formula  space group  case  theory  remark  ²⁵Mg Fermi contact term a<sub>iso</sub> [MHz]  anisotropic ²⁵Mg hyperfine coupling constant b (A∥ = a + 2b) [MHz]
MgO (magnesia)  Fm-3m  N replacing O paired with Li replacing Mg, charge +3, spin 1/2, about Cs symmetry, nucleus: Mg with 5 O at 1.95 to 2.14 Å and 1 N at 2.34 Å, 2.34 Å from the atom with the most spin, mean of 2 alike  DFT-HSE06  the isotropic part lacks core polarization  1.70  0.17
alpha-Al2O3  R-3c  Mg on Al's site next to Zr on Al's site, charge -1, spin 1/2, about C1 symmetry, nucleus: Mg with 6 O at 1.92 to 2.13 Å, part of the defect, 2.83 Å from the atom with the most spin  r2SCAN on HSE06 geometries  the isotropic part lacks core polarization  0.25  -0.20
wurtzite aluminum nitride  -  Al vacancy paired with Mg replacing Al, charge 0, spin 1, about Cs symmetry, nucleus: Mg with 4 N at 2.01 to 2.06 Å, part of the defect, 3.11 Å from the atom with the most spin  DFT-HSE06  the ground state is unsure; may be spin-contaminated; the isotropic part lacks core polarization  -1.78  0.24